DFT-PBEsol gives RbAg2RhF6 in R-3 (remark: without LO-TO splitting) a maximum zone-center phonon frequency (no LO-TO splitting) of 501 cm^-1.

DFT-PBEsol gives MnFe$_{3}$Ni$_{2}$Ge$_{2}$ in Fmmm, orthorhombic an average volume per atom of 11 A^3/atom.

DFT (LDA) predicts that rhombohedral KScC₂O₆ in R3̄ has an average volume per atom of 12 A^3/atom.

PET-OMat-S (machine-learned potential) gives ordered In$_{0.2}$Ga$_{0.4}$Al$_{0.4}$Sb in I$\bar{4}$m2, tetragonal a minimum optical phonon frequency ω$_{min}$ at the Γ point (imaginary modes negative) of 39.09 cm^-1, a mean phonon thermal conductivity κ$_{ph}$ at a temperature of 300 K of 11.05 W/(m K), a lattice contribution to the thermal conductivity normal to the c axis at 300 K of 12.97 W/(m K) and a Tr(κ$_{L}$)/3 at 300 K with zero isotopic mass variance of 11.16 W/(m K).

PET-MAD-S 1.6 (machine-learned potential) predicts that ScZrSi$_{2}$P$_{2}$ in P4mm, tetragonal (on the lattice of ScZrSi2As2) (remark: without LO-TO splitting) has a maximum zone-center phonon frequency (no LO-TO splitting) of 317 cm^-1.

DFT-PBEsol predicts that RhIrCu$_{6}$ in P4/mmm, tetragonal has a bulk resistivity at room temperature of 11 μΩ·cm.

DFT (r2SCAN) predicts that Ba$_{3}$Sc$_{2}$Cu$_{2}$O$_{5}$S$_{2}$ in I4/mmm, tetragonal has a minimum optical phonon frequency ω$_{min}$ at the Γ point (imaginary modes negative) of 43.62 cm^-1.

DFT-PBEsol predicts that SrPdCl$_{6}$ in R$\bar{3}$, rhombohedral has a formation energy of -1.2 eV atom⁻¹.

HSE12s gives LaReSi2 in Cmcm a calculated electronic band gap of 0.0 eV.

mTASK gives indium sesquitelluride (In$_{2}$Te$_{3}$) in P2$_{1}$/m, monoclinic a calculated electronic band gap of 0.9 eV. Measurements on In2Te3 (α, F-43m) find a band gap of 1.12 eV (300 K, electrical).

AM05 predicts that BaCuSb in P$\bar{6}$m2, hexagonal has a formation energy of -0.6 eV atom⁻¹.

MS-PBEl predicts that Ti2FeH2 in I4/mmm has a formation energy of -0.4 eV atom⁻¹.

DD-RSH-CAM predicts that CsHF in C2/m, monoclinic (at 4.5 GPa) has a calculated minimum direct energy gap of 10.46 eV.

DFT-PBEsol gives V$_{3}$Mo in C2/m, monoclinic an a-axis lattice constant of 5.195 Å, a length of lattice vector b of 8.483 Å, a lattice parameter c of 3.005 Å, a theoretical density of 7.646 g/cm³, an average nearest-neighbor distance of 2.576 Å and an average nearest-neighbor distance around V (CN = 8) of 2.604 Å.

optB86b-vdW predicts that In$_{2}$AlP$_{2}$N in Cm, monoclinic (remark: doubtful: it includes the strain energy of another functional's geometry) has a formation energy of -0.3 eV atom⁻¹.

PET-OMAD-S (machine-learned potential) gives BaSrO2 in Pmma (1 + 1 superlattice) an average volume per atom of 18 A^3/atom.

vdW-DF2 predicts that CdZn$_{2}$WAs$_{4}$ in I$\bar{4}$2m, tetragonal has a calculated electronic band gap of 0.0 eV.

r2SCAN+SOC predicts that IrAg$_{7}$ in Fm$\bar{3}$m, cubic (-1.5% biaxial strain in the (001) plane) has an average volume per atom of 17 A^3/atom.

DFT-PBEsol gives ordered Mg$_{0.5}$Cd$_{0.5}$Y in P4mm, tetragonal a bulk resistivity at room temperature of 41 μΩ·cm.

DFT-PBEsol gives ScAgMo$_{2}$O$_{8}$ in I$\bar{4}$m2, tetragonal (at 7.5 GPa) (remark: doubtful) a static k value of 14.

DFT (r2SCAN) gives In$_{4}$NPSb$_{2}$ in I$\bar{4}$, tetragonal a calculated electronic band gap of 0.0 eV.

DFT-PBEsol gives hexagonal zinc telluride in P6$_{3}$mc, hexagonal (+1.5% uniaxial strain along [11-20], other dimensions held) a strain energy E$_{s}$ of 1.443 meV atom⁻¹ and a stress along the uniaxial loading direction (positive for tension) of 1.217 GPa.

DFT-PBEsol predicts that ordered Sn$_{0.5}$Ge$_{0.25}$Si$_{0.25}$O$_{2}$ in Cmmm, orthorhombic (remark: without LO-TO splitting) has a maximum zone-center phonon frequency (no LO-TO splitting) of 801 cm^-1.

AM05 predicts that Mo3Rh in Pm-3n has a calculated electronic band gap of 0.0 eV.

HSE06+D3 gives C2H6Zn in P21/c (at 1.5 GPa) (remark: without LO-TO splitting) a maximum zone-center phonon frequency (no LO-TO splitting) of 3141 cm^-1.

hybrid DFT (HSE06) predicts that HfSn$_{3}$Zr$_{4}$N$_{2}$ in Fmmm, orthorhombic has a calculated electronic band gap of 0.0 eV.

DFT (LDA) gives Ni$_{2}$AgAl$_{3}$ in Cmmm, orthorhombic a formation energy of -0.4 eV atom⁻¹.

vdW-DF2 predicts that NbAg$_{4}$ in I4/m, tetragonal has a density of states within about 0.4 eV of the Fermi energy of 0.952 states/eV per atom.

HSE06+D3(BJ) predicts that 1T-NbS2 in P-3m1 has a density of states within about 0.4 eV of the Fermi energy of 0.400 states/eV per atom and a highest Gamma-point phonon wavenumber of the calculated cell of 441.5 cm^-1.

PBE0 gives Rb$_{2}$K$_{2}$BeAs$_{2}$ in R$\bar{3}$m, rhombohedral a second-order elastic constant C$_{44}$ of 2.50 GPa, a Poisson's ratio ν$_{H}$ in the Hill approximation of 0.338, a v$_{L}$ (polycrystal) of 3.007 km s⁻¹, a polycrystalline shear wave velocity of 1.488 km s⁻¹ and an elastic Debye temperature θ$_{D}$ of 149.4 K.

DFT-PBEsol predicts that Fr2LaInI6 in Fm-3m has an orientationally averaged effective hole mass (harmonic average) of 0.384 mₑ.

DFT-PBEsol predicts that LiRuF$_{6}$ in P312, trigonal has a magnetic moment of 0.4 μB per atom.